Relaxed structures from a DFT study of these cases:
- P on Si's site with added H near the interface of SiO2 on Si(001)
- P on Si's site near the interface of SiO2 on Si(001)

They can include metastable forms and reference structures, such as a clean host or a free molecule. Learned potentials proposed many of the starting structures, and made any amorphous part.

A periodic cell (H6O86PSi165, charge +1), relaxed in r2SCAN:
258
Lattice="12.1738 0 0 0 12.1738 0 -0.3008 0.1299 29.8115" pbc="T T T"
O 0.973 8.32 0.007
O 5.975 6.065 0.105
Si 9.364 11.245 0.109
O 3.813 1.381 0.218
Si 2.466 8.945 0.409
Si 2.262 0.919 0.541
O 10.42 10.084 0.482
Si 4.487 5.547 0.641
Si 11.733 7.671 0.637
Si 7.118 10.561 0.628
Si 5.293 1.913 0.702
Si 11.911 3.904 0.736
Si 7.464 6.614 0.671
Si 9.562 3.279 0.894
O 9.879 0.3 1.014
Si 2.323 10.977 1.686
Si 3.522 7.334 1.83
Si 6.115 0.071 1.929
Si 7.206 8.584 1.934
Si 10.909 9.426 1.926
Si 1.116 2.427 1.953
Si 8.415 4.96 2.036
Si 12.104 5.862 1.99
Si 4.823 3.73 2.073
Si 9.661 1.388 2.22
Si 5.328 8.004 3.246
Si 0.515 10.411 3.17
Si 4.174 11.553 3.152
Si 2.92 3.133 3.319
Si 1.767 6.634 3.265
Si 9.041 9.087 3.334
Si 7.805 0.681 3.438
Si 6.645 4.278 3.414
Si 10.248 5.548 3.391
Si 11.581 1.775 3.453
Si 1.124 8.542 4.549
Si 3.544 1.213 4.568
Si 5.992 6.173 4.648
Si 4.751 9.797 4.636
Si 10.874 3.671 4.699
Si 2.364 4.909 4.728
Si 8.44 10.954 4.676
Si 12.122 12.103 4.729
Si 7.202 2.474 4.793
Si 9.65 7.336 4.765
Si 1.777 0.602 6.024
Si 5.329 1.826 6.028
Si 4.201 5.521 6.045
Si 11.52 7.964 6.025
Si 2.929 9.148 5.98
Si 6.593 10.361 6.019
Si 9.061 3.064 6.085
Si 0.518 4.298 6.052
Si 7.799 6.729 6.067
Si 10.257 11.55 6.055
Si 9.661 1.221 7.408
Si 1.138 2.447 7.375
Si 4.773 3.669 7.389
Si 8.423 4.894 7.42
Si 12.096 6.127 7.397
Si 3.565 7.344 7.387
Si 7.201 8.553 7.42
Si 10.874 9.747 7.426
Si 2.353 10.958 7.388
Si 5.98 12.186 7.389
Si 7.814 0.631 8.748
Si 2.952 3.069 8.746
Si 11.488 1.849 8.751
Si 6.595 4.263 8.769
Si 10.264 5.514 8.755
Si 1.748 6.717 8.754
Si 5.385 7.928 8.779
Si 9.037 9.14 8.784
Si 0.525 10.385 8.765
Si 4.166 11.561 8.758
Si -0.083 0.044 10.125
Si 3.556 1.238 10.1
Si 7.221 2.451 10.132
Si 10.887 3.684 10.113
Si 2.365 4.89 10.119
Si 5.983 6.081 10.148
Si 9.627 7.295 10.144
Si 1.116 8.539 10.1
Si 4.776 9.752 10.13
Si 8.427 10.992 10.117
Si 1.741 0.648 11.487
Si 5.377 1.835 11.467
Si 9.056 3.094 11.48
Si 0.558 4.266 11.478
Si 4.16 5.484 11.531
Si 7.811 6.67 11.528
Si 11.468 7.921 11.462
Si 2.936 9.123 11.458
Si 6.6 10.383 11.475
Si 10.254 11.622 11.472
Si 9.674 1.296 12.844
Si -0.046 6.093 12.811
Si 7.172 8.537 12.808
Si 10.818 9.756 12.778
Si 2.327 10.952 12.778
Si 5.988 12.209 12.842
Si 1.179 2.472 12.896
Si 4.791 3.634 12.872
Si 8.435 4.847 12.94
Si 3.526 7.33 12.873
Si 8.976 9.192 14.134
Si 0.489 10.318 14.088
Si 4.134 11.537 14.146
Si 7.825 0.729 14.175
Si 11.511 1.88 14.236
Si 10.351 5.524 14.203
Si 5.357 7.971 14.193
Si 3.029 2.981 14.31
Si 6.564 4.216 14.3
Si 1.707 6.699 14.263
Si -0.112 12.125 15.444
Si 5.942 6.146 15.516
Si 9.687 7.395 15.461
Si 8.363 11.053 15.463
Si 10.906 3.704 15.649
Si 2.505 4.889 15.614
Si 1.041 8.553 15.567
Si 4.76 9.775 15.581
Si 3.591 1.08 15.651
Si 7.142 2.376 15.749
Si 7.911 6.576 16.686
Si 1.768 0.086 16.816
Si 2.815 9.348 16.849
Si 6.434 10.916 16.804
Si 10.27 11.415 16.76
Si 8.859 3.535 16.926
P 0.681 4.313 16.893
Si 11.242 8.452 16.884
Si 5.541 1.04 17.021
Si 4.283 5.557 17.075
O 8.265 5.044 17.154
O 10.723 9.933 17.302
O 2.303 10.813 17.366
O 0.438 5.702 17.587
H 4.761 4.318 17.757
H 10.034 0.132 17.927
O 7.831 7.604 17.949
O 1.021 3.362 18.104
O 1.235 0.785 18.195
O 3.038 8.404 18.185
O 6.886 10.151 18.198
O 11.404 7.786 18.37
O 9.193 3.073 18.459
Si 4.125 7.303 18.695
Si 11.705 6.293 18.846
Si 7.018 8.67 18.847
O 10.376 5.409 18.9
Si 1.582 2.1 19.031
O 5.518 8.08 18.978
Si 4.596 1.365 19.208
O 3.184 2.236 19.196
Si 9.64 4.144 19.602
O 4.277 12.049 19.799
O 5.599 2.155 20.203
O 0.4 6.24 20.176
O 3.697 6.721 20.169
O 7.823 8.809 20.234
O 0.768 2.06 20.416
O 8.393 4.699 20.425
O 10.742 3.45 20.514
H 2.12 11.003 20.619
O 6.053 5.732 20.809
O 10.588 0.895 21.114
O 7.992 1.469 21.054
H 2.407 7.904 21.077
O 8.728 11.147 21.121
Si 3.449 11.405 21.07
Si 11.521 2.225 21.191
Si 4.699 6.369 21.426
Si 6.55 2.034 21.512
Si 7.262 4.944 21.536
Si 9.11 0.449 21.638
Si 8.129 9.706 21.551
Si 0.527 6.906 21.657
O 1.676 8.034 21.691
O 4.228 10.13 21.687
O 11.302 7.603 22.04
O 6.746 3.522 22.113
O 3.339 0.379 22.207
O 5.063 7.726 22.207
O 6.734 9.839 22.344
O 3.998 5.26 22.358
O 9.213 9.034 22.517
O 5.864 1.074 22.631
O 0.806 5.657 22.641
Si 5.243 9.283 22.609
O 11.776 2.661 22.721
O 7.769 5.853 22.774
Si 4.341 1.144 23.217
O 3.917 2.696 23.171
O 9.956 4.57 23.2
Si 10.399 8.22 23.223
O 9.032 0.552 23.251
Si 3.879 4.235 23.61
Si 10.992 3.516 23.86
Si 8.947 5.649 23.871
O 9.738 7.032 24.111
Si 1.081 5.301 24.189
O 11.31 9.127 24.212
O 4.978 9.441 24.204
O 2.453 4.483 24.313
O 11.3 0.239 24.449
Si 9.849 0.932 24.588
O 4.252 0.452 24.682
O -0.102 4.332 24.739
O 5.05 4.512 24.698
O 10.094 2.52 24.754
O 1.147 6.669 25.025
O 1.703 11.995 24.954
O 4.805 7.054 25.13
O 8.378 5.104 25.269
Si 5.434 8.507 25.457
O 7.062 8.489 25.595
Si 0.225 12.156 25.597
Si 11.185 9.371 25.822
Si 3.089 12.273 25.76
O 9.061 0.432 25.882
Si 4.947 5.627 25.872
O 9.589 9.423 26.067
O -0.242 10.746 26.283
Si 1.12 7.374 26.48
O 2.263 8.519 26.506
O 0.316 1.314 26.558
O 11.863 8.131 26.633
Si 8.079 9.258 26.607
O 2.912 1.392 26.729
O 3.312 11.001 26.726
Si 7.745 5.071 26.751
O 3.674 5.26 26.775
O 6.282 5.756 26.761
O 7.458 10.743 26.81
O 4.821 8.97 26.887
O 7.444 3.55 27.186
Si 8.278 12.088 27.177
Si 3.325 9.477 27.259
Si 1.558 1.924 27.454
O 1.75 3.546 27.612
O 1.377 6.202 27.589
O 7.271 1.029 27.749
Si 2.472 5.004 27.815
O 8.738 5.864 27.761
O 8.185 8.464 28.009
Si 7.281 2.507 28.402
O 9.325 11.723 28.355
Si 8.743 7.146 28.788
O 3.02 9.383 28.849
O 1.271 1.207 28.882
H -0.159 4.273 29.14
O 5.891 2.598 29.245
H 6.027 10.473 29.199
O 8.559 2.789 29.346
O 3.153 5.152 29.281
O 10.271 7.414 29.326

A periodic cell (H6O86PSi165, charge +1), relaxed in r2SCAN:
258
Lattice="12.1738 0 0 0 12.1738 0 -0.3008 0.1299 29.8115" pbc="T T T"
O 5.955 6.057 0.086
Si 9.327 11.231 0.114
O 3.783 1.376 0.202
Si 2.454 8.947 0.393
Si 2.231 0.912 0.517
O 10.364 10.043 0.459
Si 4.472 5.538 0.629
Si 7.446 6.599 0.648
Si 11.729 7.661 0.625
Si 7.078 10.551 0.607
Si 5.266 1.908 0.672
Si 11.87 3.891 0.711
Si 9.525 3.252 0.874
O 9.861 0.248 1.057
Si 2.278 10.974 1.666
Si 3.488 7.323 1.808
Si 6.072 0.062 1.903
Si 1.071 2.414 1.929
Si 7.166 8.57 1.907
Si 10.871 9.408 1.906
Si 8.373 4.935 2.014
Si 12.068 5.845 1.974
Si 4.789 3.717 2.053
Si 9.619 1.376 2.22
Si 0.461 10.412 3.145
Si 4.124 11.55 3.125
Si 1.726 6.626 3.242
Si 5.287 7.993 3.219
Si 2.874 3.127 3.29
Si 8.995 9.071 3.311
Si 7.75 0.671 3.422
Si 11.537 1.775 3.443
Si 6.6 4.262 3.397
Si 10.2 5.533 3.367
Si 3.485 1.206 4.54
Si 1.061 8.535 4.516
Si 5.932 6.157 4.619
Si 4.688 9.786 4.6
Si 8.379 10.937 4.649
Si 10.813 3.662 4.686
Si 2.305 4.898 4.703
Si 9.582 7.314 4.74
Si 12.057 12.095 4.713
Si 7.135 2.455 4.78
Si 2.862 9.141 5.944
Si 1.716 0.597 5.995
Si 5.257 1.809 6.013
Si 0.457 4.293 6.031
Si 4.138 5.511 6.016
Si 7.725 6.712 6.041
Si 11.451 7.949 5.988
Si 6.521 10.349 5.983
Si 10.183 11.541 6.035
Si 8.991 3.049 6.066
Si 1.062 2.435 7.349
Si 3.481 7.333 7.35
Si 9.565 1.205 7.396
Si 4.691 3.656 7.362
Si 8.336 4.876 7.395
Si 12.019 6.121 7.371
Si 7.102 8.536 7.379
Si 10.792 9.726 7.388
Si 2.288 10.951 7.352
Si 5.901 12.157 7.368
Si 7.707 0.619 8.746
Si 11.402 1.834 8.714
Si 2.873 3.057 8.722
Si 6.502 4.249 8.746
Si 10.174 5.512 8.716
Si 1.672 6.704 8.728
Si 5.284 7.92 8.749
Si 8.932 9.133 8.726
Si 0.454 10.366 8.705
Si 4.091 11.531 8.746
Si 3.487 1.222 10.066
Si 7.085 2.444 10.133
Si 10.779 3.672 10.063
Si 2.268 4.869 10.099
Si 5.865 6.069 10.106
Si 9.503 7.299 10.084
Si 1.051 8.539 10.057
Si 4.674 9.716 10.139
Si 8.322 10.959 10.087
Si 11.999 12.181 10.06
Si 11.356 7.963 11.349
Si 1.667 0.58 11.393
Si 8.943 3.089 11.43
Si 0.44 4.241 11.432
Si 10.164 11.591 11.409
Si 5.237 1.848 11.516
Si 4.06 5.456 11.522
Si 7.676 6.681 11.468
Si 2.837 9.067 11.493
Si 6.499 10.37 11.473
Si 9.568 1.263 12.749
Si 11.936 6.128 12.659
Si 10.749 9.751 12.74
Si 1.036 2.361 12.774
Si 7.049 8.514 12.804
Si 2.266 10.946 12.762
Si 5.905 12.21 12.846
Si 8.239 4.842 12.851
Si 3.407 7.234 12.923
Si 4.589 3.652 12.963
Si 10.151 5.553 14.025
Si 7.777 0.735 14.136
Si 11.392 1.792 14.128
Si 8.898 9.175 14.077
Si 0.433 10.318 14.063
Si 1.455 6.605 14.203
Si 5.247 7.941 14.241
Si 4.058 11.565 14.158
Si 2.708 2.953 14.329
Si 6.446 4.211 14.32
Si 11.006 3.792 15.313
P 1.202 4.54 15.376
Si 9.623 7.394 15.403
Si 8.363 11.053 15.391
Si 1.056 8.535 15.502
Si 12.009 12.11 15.464
Si 5.865 6.121 15.578
Si 4.726 9.805 15.601
Si 3.522 1.113 15.689
Si 7.212 2.414 15.728
Si 7.884 6.595 16.693
Si 11.283 8.361 16.771
Si 6.471 10.944 16.752
Si 10.245 11.297 16.774
Si 1.719 0.097 16.862
Si 9.046 3.616 16.861
Si 2.806 9.345 16.878
Si 5.574 1.064 16.987
O 8.39 5.094 17.133
O 10.691 9.792 17.287
O 2.201 10.786 17.371
Si 1.555 4.824 17.605
O 3.128 5.158 17.583
Si 4.687 5.693 17.559
O 7.68 7.588 17.977
H 9.979 12.137 17.968
O 11.7 7.568 18.124
O 7.082 10.24 18.12
O 1.232 0.833 18.229
H 5.511 4.652 18.23
O 3.111 8.433 18.221
O 9.392 3.104 18.373
O 1.294 3.423 18.373
O 10.742 5.298 18.821
Si -0.052 6.146 18.75
Si 4.327 7.557 18.885
Si 7.124 8.81 18.883
Si 4.749 1.253 19.235
Si 1.707 2.065 19.152
O 3.313 2.035 19.316
O 5.577 8.512 19.253
Si 9.873 4.139 19.547
O 4.535 11.913 19.823
O 5.758 2.088 20.182
O 0.604 6.369 20.192
O 8.042 8.898 20.198
O 8.609 4.781 20.317
O 3.844 6.918 20.322
O 10.855 3.378 20.54
O 0.917 1.969 20.553
H 2.279 11.031 20.586
O 6.215 5.802 20.768
O 8.139 1.455 21.037
Si 3.617 11.352 21.076
O 10.735 0.859 21.207
O 8.902 11.15 21.21
Si 11.656 2.192 21.266
H 2.535 7.998 21.316
Si 7.459 4.992 21.43
Si 6.709 2.047 21.492
Si 4.887 6.41 21.484
Si 8.249 9.726 21.579
Si 9.239 0.466 21.693
Si 0.618 6.971 21.695
O 4.27 10.031 21.744
O 1.748 8.105 21.863
O 6.93 3.567 21.992
O 11.364 7.634 22.039
O 3.544 0.356 22.184
O 4.173 5.249 22.336
O 6.815 9.902 22.292
O 5.303 7.696 22.352
O 0.845 5.68 22.644
O 9.235 8.987 22.596
O 6.023 1.157 22.672
O 7.941 5.874 22.699
Si 5.37 9.282 22.654
O 11.885 2.66 22.791
Si 4.482 1.164 23.218
O 4.009 2.703 23.164
O 10.043 4.529 23.249
Si 10.47 8.204 23.25
O 9.085 0.642 23.293
Si 3.983 4.244 23.594
Si 11.101 3.513 23.924
Si 9.037 5.636 23.869
O 9.86 6.995 24.148
Si 1.165 5.327 24.181
O 11.37 9.133 24.227
O 5.106 9.479 24.246
O 2.547 4.521 24.261
O 11.346 0.205 24.445
Si 9.925 0.952 24.631
O 4.337 0.478 24.686
O 5.126 4.526 24.709
O 0.007 4.356 24.778
O 10.229 2.523 24.85
O 1.777 11.993 24.933
O 1.239 6.695 25.016
O 8.377 5.114 25.24
O 4.829 7.075 25.16
Si 5.5 8.51 25.492
O 7.127 8.454 25.624
Si 0.294 12.141 25.574
Si 3.16 12.284 25.746
Si 11.247 9.373 25.836
O 9.12 0.441 25.909
Si 4.98 5.638 25.881
O 9.652 9.424 26.097
O -0.162 10.742 26.289
O 0.367 1.312 26.515
Si 1.182 7.384 26.475
O 2.324 8.529 26.511
O -0.251 8.13 26.639
Si 8.136 9.255 26.617
O 2.957 1.394 26.725
Si 7.763 5.075 26.731
O 3.381 11.011 26.715
O 3.705 5.243 26.768
O 6.308 5.773 26.78
O 7.499 10.737 26.786
O 4.88 8.979 26.92
O 7.453 3.554 27.168
Si 8.289 12.095 27.169
Si 3.377 9.493 27.266
Si 1.589 1.92 27.429
O 1.765 3.541 27.588
O 1.415 6.204 27.578
O 7.246 1.027 27.697
O 8.762 5.864 27.739
Si 2.492 4.993 27.797
O 8.216 8.478 28.03
Si 7.258 2.497 28.368
O 9.305 11.751 28.378
Si 8.75 7.134 28.779
O 1.262 1.204 28.851
O 3.031 9.408 28.851
H -0.195 4.262 29.115
O 5.864 2.586 29.21
H 6.001 10.47 29.168
O 8.53 2.747 29.331
O 3.152 5.126 29.271
O 10.278 7.389 29.315
O 0.663 8.444 29.803

A periodic cell (H6O86PSi165, net moment 1 μB), relaxed in r2SCAN:
258
Lattice="12.1738 0 0 0 12.1738 0 -0.3008 0.1299 29.8115" pbc="T T T"
O 5.961 6.061 0.088
Si 9.337 11.235 0.117
O 3.792 1.379 0.203
Si 2.461 8.95 0.399
Si 2.241 0.913 0.524
O 10.377 10.052 0.466
Si 4.477 5.542 0.633
Si 11.735 7.665 0.633
Si 7.088 10.555 0.614
Si 5.275 1.91 0.678
Si 11.88 3.896 0.718
Si 7.452 6.605 0.653
Si 9.535 3.259 0.881
O 9.867 0.261 1.05
Si 2.289 10.976 1.673
Si 3.497 7.326 1.814
Si 6.081 0.065 1.911
Si 1.082 2.418 1.934
Si 7.175 8.575 1.914
Si 10.88 9.413 1.914
Si 8.383 4.942 2.019
Si 12.078 5.849 1.981
Si 4.798 3.72 2.057
Si 9.629 1.381 2.224
Si 4.135 11.552 3.134
Si 5.296 7.996 3.228
Si 0.473 10.413 3.153
Si 2.885 3.129 3.297
Si 1.736 6.628 3.251
Si 9.005 9.075 3.319
Si 7.762 0.675 3.428
Si 11.547 1.776 3.447
Si 6.61 4.268 3.402
Si 10.21 5.536 3.374
Si 1.071 8.537 4.527
Si 3.495 1.208 4.551
Si 5.943 6.16 4.629
Si 4.698 9.788 4.611
Si 10.825 3.664 4.691
Si 2.317 4.9 4.712
Si 9.594 7.319 4.747
Si 8.39 10.942 4.658
Si 12.07 12.097 4.719
Si 7.148 2.461 4.785
Si 1.725 0.599 6.007
Si 5.271 1.815 6.019
Si 0.467 4.293 6.041
Si 4.148 5.513 6.028
Si 11.462 7.952 6
Si 2.871 9.143 5.956
Si 6.533 10.353 5.994
Si 10.198 11.544 6.042
Si 9.005 3.052 6.073
Si 7.739 6.715 6.05
Si 9.585 1.208 7.402
Si 1.073 2.437 7.362
Si 4.704 3.659 7.374
Si 8.353 4.879 7.405
Si 12.03 6.12 7.382
Si 3.491 7.336 7.362
Si 7.118 8.54 7.389
Si 10.804 9.73 7.399
Si 2.296 10.952 7.366
Si 5.914 12.166 7.376
Si 7.729 0.62 8.748
Si 11.415 1.838 8.733
Si 2.883 3.061 8.735
Si 10.189 5.509 8.733
Si 1.681 6.704 8.741
Si 8.948 9.134 8.741
Si 0.461 10.369 8.724
Si 6.52 4.25 8.754
Si 5.299 7.923 8.755
Si 4.101 11.543 8.752
Si 3.489 1.226 10.083
Si 7.115 2.441 10.134
Si 10.797 3.674 10.089
Si 2.275 4.87 10.114
Si 5.88 6.072 10.111
Si 9.518 7.298 10.098
Si 1.051 8.535 10.072
Si 4.69 9.729 10.134
Si 8.339 10.965 10.1
Si 12.008 12.186 10.083
Si 1.663 0.604 11.426
Si 11.366 7.943 11.381
Si 10.171 11.6 11.436
Si 5.268 1.844 11.501
Si 8.959 3.089 11.454
Si 0.456 4.245 11.466
Si 4.078 5.459 11.52
Si 7.692 6.674 11.477
Si 2.854 9.082 11.478
Si 6.511 10.373 11.478
Si 11.96 6.121 12.714
Si 9.595 1.276 12.789
Si 1.052 2.385 12.834
Si 7.069 8.515 12.803
Si 10.757 9.748 12.752
Si 2.272 10.948 12.761
Si 4.64 3.64 12.932
Si 8.277 4.853 12.876
Si 3.432 7.263 12.896
Si 5.922 12.212 12.852
Si 10.179 5.513 14.092
Si 8.906 9.171 14.092
Si 0.441 10.321 14.069
Si 7.78 0.746 14.158
Si 11.386 1.853 14.2
Si 1.533 6.615 14.195
Si 5.262 7.94 14.224
Si 4.064 11.56 14.154
Si 2.794 2.988 14.317
Si 6.462 4.203 14.313
P 1.333 4.562 15.289
Si 9.607 7.375 15.413
Si 8.358 11.051 15.4
Si 10.902 3.779 15.489
Si 1.059 8.528 15.492
Si 11.996 12.114 15.46
Si 5.84 6.113 15.56
Si 4.727 9.792 15.587
Si 3.503 1.106 15.667
Si 7.143 2.399 15.76
Si 7.849 6.587 16.696
Si 6.454 10.941 16.747
Si 1.704 0.092 16.844
Si 11.279 8.34 16.762
Si 10.248 11.282 16.775
Si 8.925 3.591 16.86
Si 2.802 9.343 16.864
Si 5.519 1.038 16.972
O 8.303 5.088 17.177
O 10.701 9.777 17.285
O 2.215 10.789 17.354
Si 1.564 4.807 17.53
Si 4.681 5.695 17.559
O 3.131 5.161 17.689
O 7.646 7.599 17.969
H 9.987 12.115 17.976
O 11.698 7.544 18.115
O 7.058 10.251 18.13
O 1.236 0.804 18.233
H 5.537 4.676 18.223
O 3.109 8.444 18.218
O 1.288 3.395 18.288
O 9.284 3.09 18.387
Si -0.07 6.096 18.698
O 10.709 5.273 18.785
Si 4.323 7.565 18.877
Si 7.104 8.818 18.881
Si 1.694 2.069 19.115
Si 4.726 1.25 19.219
O 3.297 2.043 19.323
O 5.563 8.522 19.279
Si 9.823 4.133 19.516
O 4.512 11.917 19.833
O 5.748 2.078 20.165
O 0.564 6.298 20.164
O 8.034 8.901 20.193
O 8.598 4.811 20.326
O 3.829 6.928 20.317
O 0.892 2.001 20.516
O 10.803 3.372 20.521
H 2.259 11.026 20.606
O 6.2 5.817 20.771
O 8.133 1.465 21.043
Si 3.599 11.358 21.082
O 10.728 0.858 21.203
Si 11.634 2.206 21.233
H 2.504 7.96 21.24
O 8.884 11.156 21.206
Si 7.44 5 21.426
Si 6.693 2.051 21.475
Si 4.868 6.421 21.479
Si 0.596 6.94 21.644
Si 8.242 9.727 21.569
Si 9.232 0.47 21.687
O 1.714 8.092 21.779
O 4.263 10.047 21.761
O 6.905 3.573 21.977
O 11.348 7.604 22.022
O 3.522 0.361 22.194
O 4.16 5.256 22.335
O 6.813 9.892 22.298
O 5.279 7.7 22.362
O 0.854 5.678 22.629
O 9.242 8.997 22.582
O 6.011 1.16 22.66
O 7.912 5.87 22.712
Si 5.362 9.286 22.657
O 11.873 2.674 22.762
Si 4.475 1.168 23.213
O 4.003 2.707 23.17
O 10.032 4.538 23.239
Si 10.468 8.196 23.23
O 9.085 0.634 23.292
Si 3.979 4.25 23.59
Si 11.096 3.521 23.9
Si 9.024 5.639 23.864
O 9.844 7.002 24.141
Si 1.164 5.331 24.165
O 11.376 9.119 24.211
O 2.547 4.526 24.266
O 5.108 9.484 24.252
O 11.355 0.214 24.438
Si 9.931 0.957 24.621
O 4.342 0.482 24.686
O 5.126 4.532 24.703
O 10.231 2.529 24.833
O 0.002 4.362 24.759
O 1.782 11.997 24.93
O 1.239 6.697 25.006
O 8.383 5.115 25.245
O 4.828 7.079 25.168
Si 5.502 8.514 25.495
O 7.13 8.456 25.628
Si 0.299 12.143 25.568
Si 3.165 0.112 25.743
Si 11.252 9.367 25.817
O 9.138 0.449 25.91
Si 4.983 5.639 25.88
O 9.658 9.423 26.083
O -0.158 10.737 26.27
O 0.372 1.306 26.52
Si 1.186 7.382 26.466
O 2.329 8.527 26.51
O -0.246 8.129 26.63
Si 8.145 9.258 26.613
O 2.962 1.393 26.727
Si 7.768 5.078 26.734
O 3.381 11.01 26.712
O 3.711 5.238 26.77
O 6.311 5.773 26.779
O 7.512 10.743 26.779
O 4.884 8.983 26.924
O 7.459 3.558 27.175
Si 8.305 12.099 27.168
Si 3.379 9.493 27.267
Si 1.594 1.917 27.434
O 1.771 3.538 27.592
O 1.418 6.201 27.569
O 7.263 1.031 27.7
O 8.764 5.871 27.742
Si 2.497 4.993 27.798
O 8.229 8.486 28.029
Si 7.27 2.5 28.374
O 9.317 11.747 28.377
Si 8.756 7.142 28.783
O 1.271 1.202 28.855
O 3.032 9.409 28.851
H -0.187 4.266 29.121
O 5.875 2.584 29.213
H 6.013 10.475 29.172
O 8.541 2.754 29.334
O 3.156 5.133 29.271
O 10.284 7.394 29.32
O 0.669 8.447 29.807
